[harmonic transition-state theory on RPBE//rev-vdW-DF2] reaction Ru(C2H5)Cp(CO)2* → Ru(cyclo[CCHCHCHCH])(C2H5)(CO)2* + H* on Ru(0001) precovered with 7.5 CO per nm², cell cross-section 1.59 nm^2 (remark: may be too fast, as any rise to the separated fragments isn't counted): log10 of the reaction probability per collision from the gas (300 °C, if the layer doesn't block it) = -26.8
[DD-PBE0 on HSE06 geometries] c-elemental silicon, (Au(Si) + Ga(Si)) complex, charge 0, spin 1, about C3v symmetry, nucleus: Si with 3 Si at 2.34 to 2.37 Å and 1 Ga at 2.39 Å, 4.01 Å from the atom with the most spin, mean of 3 alike (remark: the ground state is unsure; the isotropic part lacks core polarization): isotropic ²⁹Si hyperfine coupling a = -6.12 MHz, axial ²⁹Si hyperfine coupling b (A∥ = a + 2b) = -2.06 MHz